Calculated properties

PET-OMAD-S (machine-learned potential) gives the (11-20) surface of Hf4GaSnN2 (space group P-6m2) (4.8 Å film) an E_surf of 1.79 J/m2.

DFT-r2SCAN predicts that HfPo (space group P6₃/mmc, hexagonal) has a formation energy of -0.17 eV atom⁻¹.